H₂Cl₂O₅ (Cmc2₁, orthorhombic)
functional: r2SCAN+D4
density: 2.06 g cm⁻³

CrGdC₂ (P6₃/mmc, hexagonal)
functional: DFT-r2SCAN
density: 7.90 g cm⁻³
formation energy with respect to competing phases: 87 meV per atom
cohesive energy: 5.89 eV atom⁻¹
density of states at the Fermi energy: 0.35 per eV per atom

SO₃Cl₅P (P1, triclinic)
functional: r2SCAN+rVV10
density: 2.14 g cm⁻³
formation energy with respect to competing phases: 152 meV per atom
cohesive energy: 3.09 eV atom⁻¹

V₂AlMg₂O₆ (C2/m, monoclinic)
functional: r2SCAN+rVV10
density: 4.29 g cm⁻³
cohesive energy: 5.95 eV atom⁻¹
density of states at the Fermi energy: 0.484 per eV per atom

NiMnAs (P-62m, hexagonal)
functional: DFT-r2SCAN
density: 7.63 g cm⁻³
formation energy with respect to competing phases: 18 meV per atom
cohesive energy: 3.98 eV atom⁻¹
density of states at the Fermi energy: 0.37 per eV per atom

IrSbP (P2₁2₁2, orthorhombic)
functional: r2SCAN+rVV10
density: 10.31 g cm⁻³
formation energy with respect to competing phases: 61 meV per atom
cohesive energy: 5.23 eV atom⁻¹

hexagonal CrK₂F₆
functional: r2SCAN+rVV10
density: 3.23 g cm⁻³
formation energy with respect to competing phases: 8 meV per atom
cohesive energy: 4.27 eV atom⁻¹

double perovskite WMgSr₂O₆ (I4/m, tetragonal)
functional: DFT-PBE
density: 6.26 g cm⁻³
formation energy with respect to competing phases: -38 meV per atom
cohesive energy: 5.94 eV atom⁻¹

OsWSi (Cmcm, orthorhombic)
functional: DFT-r2SCAN
density: 15.94 g cm⁻³
formation energy with respect to competing phases: 255 meV per atom
cohesive energy: 6.92 eV atom⁻¹
density of states at the Fermi energy: 0.72 per eV per atom

Ba2CaAl3Si3 (P-6m2)
functional: DFT-r2SCAN
density: 3.43 g cm⁻³
formation energy with respect to competing phases: 1 meV per atom
cohesive energy: 3.90 eV atom⁻¹
density of states at the Fermi energy: 0.40 per eV per atom

Lu2MgS4 (Fd-3m)
functional: DFT-r2SCAN
density: 5.07 g cm⁻³
formation energy with respect to competing phases: -13 meV per atom

TlF₃ (R-3c, rhombohedral)
functional: r2SCAN+rVV10
density: 7.21 g cm⁻³
formation energy with respect to competing phases: 64 meV per atom
cohesive energy: 3.21 eV atom⁻¹
experiment: TlF3 (Pnma): density 8.65 g/cm³ (298 K)

V₂PO₄F (I4₁/amd, tetragonal)
functional: DFT-r2SCAN
density: 3.80 g cm⁻³
formation energy with respect to competing phases: 54 meV per atom
cohesive energy: 5.67 eV atom⁻¹

Al₃Fe₂Th (Cmmm, orthorhombic)
functional: DFT-r2SCAN
density: 6.86 g cm⁻³
formation energy with respect to competing phases: 50 meV per atom
cohesive energy: 4.65 eV atom⁻¹
density of states at the Fermi energy: 0.41 per eV per atom

CoFe₃Sc₂ (P6₃/mmc, hexagonal)
functional: DFT-r2SCAN
density: 6.02 g cm⁻³
formation energy with respect to competing phases: 22 meV per atom
cohesive energy: 4.69 eV atom⁻¹
density of states at the Fermi energy: 0.37 per eV per atom

V₃NaO₆ (Cmcm, orthorhombic)
functional: r2SCAN+U
density: 3.56 g cm⁻³

Fr2GeH6 (Fm-3m)
functional: DFT-r2SCAN
density: 5.12 g cm⁻³
formation energy with respect to competing phases: 45 meV per atom

NaFe2O4 (P2/m)
functional: DFT-r2SCAN
density: 4.10 g cm⁻³
formation energy with respect to competing phases: 50 meV per atom
cohesive energy: 4.71 eV atom⁻¹

CuLi₄Cl₅ (P4/nmm, tetragonal)
functional: DFT-r2SCAN
density: 2.54 g cm⁻³
cohesive energy: 3.41 eV atom⁻¹

Al₂GaCoO₆ (R3, rhombohedral), non-spin-polarized
functional: r2SCAN+U
density: 5.27 g cm⁻³

Li2VS2 (P-3m1)
functional: DFT-r2SCAN
density: 2.79 g cm⁻³
formation energy with respect to competing phases: 73 meV per atom
cohesive energy: 4.11 eV atom⁻¹

Cu₈Ba₂S₇ (I-4m2, tetragonal)
functional: DFT-r2SCAN
density: 5.52 g cm⁻³
formation energy with respect to competing phases: 37 meV per atom
cohesive energy: 4.04 eV atom⁻¹
density of states at the Fermi energy: 0.38 per eV per atom

Mn₄KAsTe₃ (I4mm, tetragonal)
functional: r2SCAN+rVV10
density: 4.93 g cm⁻³
formation energy with respect to competing phases: 52 meV per atom
cohesive energy: 3.45 eV atom⁻¹

Pd₂SmAs₂ (I4/mmm, tetragonal)
functional: DFT-r2SCAN
density: 9.07 g cm⁻³
formation energy with respect to competing phases: 55 meV per atom
density of states at the Fermi energy: 0.27 per eV per atom